Calculated properties

β-PbO (space group Pbcm) was studied in DFT (r2SCAN), where its calculated band gap equals 2.54 eV. Experimentally, it has a band gap of 2.8 eV (massicot (β), approximate value).
Within TASK, Na2LiSrCa2Mg3Sb2PTe3 (space group Cm) is found to have a calculated band gap of 2.86 eV.